{"formula": "4H-SiC", "sg": "P63mc", "case": "Ir on Si's site, 4H polytype, charge -1, spin 1, on the hexagonal site of Si, about Cs symmetry, nucleus: Si with 4 C at 1.84 to 1.89 Å, 3.12 Å from the atom with the most spin", "xc": "r²SCAN on HSE06 geometries", "remark": "the ground state is unsure; the isotropic part lacks core polarization", "isotropic ²⁹Si hyperfine parameter A_iso [MHz]": -11.8, "anisotropic ²⁹Si hyperfine constant b (A∥ = a + 2b) [MHz]": -0.81}
{"formula": "the reaction Ni(CH2CHCH2)(Cp)* → Ni(cyclo[CCHCHCHCH])(CH2CHCH2)* + H* on Ni/Si-terminated NiSi(111) precovered with 3.5 CH3 per nm²", "case": "1.16 nm² cell", "xc": "harmonic transition-state theory on r²SCAN+rVV10//rev-vdW-DF2", "remark": "the same calculation in rev-vdW-DF2 missed its lab check on clean surfaces' barriers; the layer rearranges into a higher form than its reference, and a lower one may exist; the barrier may be far too high, as the path may not begin at the reactant's lowest pose; may be too fast, as any rise to the separated fragments isn't counted", "log10 k_f(200 °C) in s⁻¹": 1.2, "log10 k_f(300 °C) in s⁻¹": 3.3, "log10 k_f(400 °C) in s⁻¹": 4.8}
{"formula": "the transition state of the gas-phase protolysis WCl4F2 + HF → WCl3F3 + HCl", "case": "singlet path", "xc": "ωB97X-D3(BJ)", "modulus of the imaginary frequency ω‡ [1/cm]": 463, "Σq_Hirshfeld (atoms of reactant 1) [e]": 0.05}
{"formula": "diamond cubic Si", "sg": "Fd-3m, #227", "case": "substitutional antimony next to a native silicon interstitial, spin moment 0 μB at q = +1, 1 μB at q = 0, metastable structure at q = +1 and 0", "xc": "DFT-r2SCAN", "remark": "this method missed its lab check", "(+/0) defect level above the top of the valence band [eV]": 0.61, "(+/0) defect level below the bottom of the conduction band [eV]": 0.17}
{"formula": "alpha-Al2O3", "sg": "R-3c, #167", "case": "silicon substituting for aluminum next to zirconium substituting for aluminum, charge 0, C3 symmetry, atom: the defect's Si, with 3 O as neighbours", "xc": "PBEsol at r²SCAN's lattice", "Einstein wavenumber ν̃_E in the stiffest direction with the remaining atoms held fixed [1/cm]": 522}
{"formula": "amorphous 5:1:3 indium-gallium-zinc oxide", "case": "O atom (bonded to 3 In at 2.08 to 2.10 Å), no defects, quench #6", "xc": "r²SCAN with semicore states", "remark": "such values missed their lab check; a learned potential made the glass", "nuclear quadrupole coupling constant C_Q of ¹⁷O [MHz]": 4.15}
{"formula": "Cl-terminated m-HfO2(-111) (9.2 Cl nm⁻²)", "case": "ligand transfer Cl* + SiI(CH3)3 → I* + SiCl(CH3)3, which hands I to a top Hf atom (originally bonded to 4 O and 3 Cl), 1.31 nm² supercell", "xc": "RPBE//r²SCAN+rVV10", "remark": "not checked against measurements; includes the strain of a crowded layer", "binding energy of the reactant on the surface before reaction (negative if bound) [eV]": 0.25}
{"formula": "3C-SiC (F-43m) with Mn on 3.12% of the C sites (1.5×10²¹ cm⁻³)", "case": "periodic array of neutral dopants, at the undoped r2SCAN lattice, site symmetry m, no spin-orbit coupling", "xc": "TASK on r²SCAN geometries", "remark": "not checked against measurements; another form is close in energy, and other methods may prefer it", "VBM shift upon doping, with host-core alignment [eV]": -0.183, "VBM spectral weight [%]": 61, "proportion of the VBM wavefunction residing on Mn [%]": 18, "VB edge exchange splitting (minority spin minus majority spin) [eV]": -0.277, "doping-induced conduction band edge shift (aligned at the host cores) [eV]": 0.240, "unfolded spectral weight of the conduction band minimum [%]": 66}
{"formula": "β-Si3N4", "case": "carbon substituting for silicon next to hafnium substituting for silicon, charge +1, spin 1/2, about C1 symmetry, nucleus: Si with 4 N at 1.70 to 1.77 Å, 3.28 Å from the atom with the most spin", "xc": "DD-PBE0 on HSE06 geometries", "spin density integrated over the atom's Voronoi cell [electrons]": 0.001}
{"formula": "amorphous 10:1:1 indium-gallium-zinc oxide", "case": "O atom (bonded to 4 In; 3.34 Å from the defect) at an O vacancy (charge 0; the missing O was bonded to 2 In, 1 Ga and 1 Zn; nearest metals In at 1.4 Å, Ga at 1.7 Å, In at 2.5 Å, Zn at 2.6 Å and In at 3.5 Å)", "xc": "LAK on r²SCAN geometries", "remark": "such values missed their lab check; a learned potential made the glass", "nuclear quadrupole coupling constant C_Q of ¹⁷O [MHz]": -2.60}
{"formula": "reaction Al(iPr-amd)(CH3)* → Al(CH3)* + iPr-amd* on Al/Cu-terminated θ-CuAl2(101)", "case": "iPr-amd: N,N'-diisopropylacetamidinate", "xc": "r²SCAN+rVV10//rev-vdW-DF2", "remark": "the same calculation in rev-vdW-DF2 missed its lab check; the surface itself rearranges", "E_TS − E_IS, with the adsorbed reactant as initial state [eV]": 1.50}
{"formula": "CH3O on O-precovered Ru(10-15) (8.9 O/nm²)", "case": "supercell area of 1.35 nm²", "xc": "rev-vdW-DF2", "remark": "this method missed its lab check on clean surfaces; the layer rearranges into a higher form than its reference, and a lower one may exist; the search may have missed a lower arrangement of the layer", "formation energy referenced to gas-phase CH4, H2O and H2 [eV]": 0.55, "adsorption energy penalty vs. the clean surface (positive = weaker binding) [eV]": 0.58}
{"formula": "product adduct in the gas-phase ligand-exchange reaction of Co(CH2CHCH2)(CO)3 with SiH2I2 to give CoI(CO)3 and SiH2ICH2CHCH2", "case": "S = 0", "xc": "ωB97X-D3(BJ)", "Si–C distance (bond formed in the reaction) [angstrom]": 1.87, "Si–C Mayer BO (bond made in the reaction)": 1.05}
{"formula": "Ta(110) with 7.3 F per nm² on its terrace", "case": "etch step *TaF3 + *F → TaF4(g) (the Ta is an adatom, and takes F from the terrace), 1.23 nm² cell", "xc": "rev-vdW-DF2//r²SCAN+rVV10", "remark": "not checked against measurements; its electronic state is in doubt", "energy of reaction to the adsorbed products, desorption energy not included [eV]": -0.12, "reaction energy to the most stable adsorbed product state found [eV]": -0.86}
{"formula": "ZrSi2", "sg": "Cmcm, #63", "case": "chromium substituting for silicon, most stable of the symmetry-inequivalent sites", "xc": "DFT-r2SCAN", "remark": "not checked against measurements", "defect formation energy of dissolved Cr, chemical potentials fixed by bulk Cr and bulk Si [eV]": 1.16}
{"formula": "the gas-phase oxidative addition Pt(CH3)2(CO) + CH3CH2I → Pt(C2H5)(CH3)2I(CO)", "xc": "CCSD(T)//ωB97X-D3(BJ)", "remark": "the same calculation in ωB97M-V missed its lab check on transition metals' reaction enthalpies; the path may end in a higher isomer of the product", "ΔH_r(T = 298 K) [kJ/mol]": -92.2}